## non-crystalline Ga-Zn oxide of metal composition Ga:Zn = 1:2, O atom (neighbours Ga at 1.91 Å (which has 3 O), Ga at 1.92 Å (4 O), Zn at 2.03 Å (5 O), Zn at 2.07 Å (4 O); 3.08 Å from the defect) at an O vacancy holding one H (charge 0; as H on metal; the missing O was bonded to 3 Ga; nearest metals Ga at 1.7 Å, Ga at 1.9 Å, Ga at 2.3 Å, Zn at 3.4 Å and Zn at 3.7 Å)
HSE06 on r2SCAN geometries results
remark: not checked against measurements; a learned potential made the glass; it may ionize in a larger cell; this form is never the stable one in HSE06
one-third of the trace of the ¹⁷O hyperfine tensor: -102 MHz
smallest-magnitude principal component of the oxygen-17 hyperfine interaction: -96.0 MHz
oxygen-17 principal hyperfine parameter A of intermediate magnitude: -96.0 MHz
¹⁷O hyperfine principal value (largest in magnitude): -113 MHz

## non-crystalline In-Zn oxide of metal composition In:Zn = 2:1, O atom (neighbours Zn at 2.07 Å (which has 4 O), In at 2.10 Å (3 O), In at 2.13 Å (5 O), In at 2.27 Å (6 O); 4.04 Å from the defect) at an O vacancy holding one H (charge 0; as H on metal; the missing O was bonded to 3 In; nearest metals In at 2.1 Å, In at 2.2 Å, In at 2.8 Å, In at 2.9 Å and In at 3.5 Å)
HSE06 on r2SCAN geometries results
remark: not checked against measurements; a learned potential made the glass; the structure isn't a minimum in HSE06; this form is never the stable one in HSE06
one-third of the trace of the ¹⁷O hyperfine tensor: -65.0 MHz
smallest-magnitude principal component of the oxygen-17 hyperfine interaction: -45.0 MHz
oxygen-17 principal hyperfine parameter A of intermediate magnitude: -46.0 MHz
¹⁷O hyperfine principal value (largest in magnitude): -103 MHz

## a-InGaZnO₄ (low density, 5.24 g/cc), O atom (neighbours Zn at 2.02 Å (which has 4 O), In at 2.07 Å (6 O), Zn at 2.14 Å (5 O), In at 2.18 Å (4 O); 5.28 Å from the defect) at an O vacancy holding one H (charge 0; as H on metal; the missing O was bonded to 2 Ga and 1 Zn; nearest metals Ga at 1.7 Å, Zn at 2.0 Å, Ga at 2.3 Å, Zn at 3.0 Å and Zn at 3.4 Å)
r2SCAN results
remark: not checked against measurements; a learned potential made the glass; it may ionize in a larger cell; this form is never the stable one in HSE06
one-third of the trace of the ¹⁷O hyperfine tensor: -67.0 MHz
smallest-magnitude principal component of the oxygen-17 hyperfine interaction: -52.8 MHz
oxygen-17 principal hyperfine parameter A of intermediate magnitude: -52.9 MHz
¹⁷O hyperfine principal value (largest in magnitude): -95.2 MHz

## amorphous InGaZnO_x (In/Ga/Zn molar ratio 2/3/1), O atom (neighbours Ga at 1.89 Å (which has 4 O), Ga at 2.03 Å (5 O), Zn at 2.10 Å (4 O), In at 2.41 Å (4 O); 2.1 Å from the defect) at an O vacancy (charge +1; the missing O was bonded to 1 In and 2 Ga; nearest metals In at 1.4 Å, Ga at 2.0 Å, Ga at 2.4 Å, In at 3.3 Å and Zn at 3.5 Å)
HSE06 on r2SCAN geometries results
remark: not checked against measurements; a learned potential made the glass; this form is never the stable one in HSE06
one-third of the trace of the ¹⁷O hyperfine tensor: -56.8 MHz
smallest-magnitude principal component of the oxygen-17 hyperfine interaction: -39.2 MHz
oxygen-17 principal hyperfine parameter A of intermediate magnitude: -39.6 MHz
¹⁷O hyperfine principal value (largest in magnitude): -91.7 MHz

## amorphous InGaZnO_x (In/Ga/Zn molar ratio 4/2/3), O atom (neighbours Zn at 1.91 Å (which has 4 O), Zn at 1.97 Å (4 O), In at 2.15 Å (5 O), In at 2.36 Å (6 O); 2.5 Å from the defect) at an O vacancy with one H 3.5 Å away (charge 0; as H on metal; the missing O was bonded to 1 In, 1 Ga and 2 Zn; the metals nearest to the vacant site are In at 1.7 Å, In at 2.2 Å, In at 2.3 Å, Zn at 2.9 Å and Ga at 3.4 Å)
HSE06 on r2SCAN geometries results
remark: not checked against measurements; a learned potential made the glass; this form is never the stable one in HSE06
one-third of the trace of the ¹⁷O hyperfine tensor: -23.7 MHz
smallest-magnitude principal component of the oxygen-17 hyperfine interaction: -16.0 MHz
oxygen-17 principal hyperfine parameter A of intermediate magnitude: -16.1 MHz
¹⁷O hyperfine principal value (largest in magnitude): -39.1 MHz